Calculated properties

According to r²SCAN, La2Pt4SbAs3 in P-4m2 has an As 4p orbital occupancy per atom of 3.5 and an occupied As 4p band center relative to the Fermi level of -4.48 eV.
At the r2SCAN+rVV10 level, CsLiZrSe3 in P2_1/m shows an energy spacing of the two uppermost valence bands of 0.00 eV.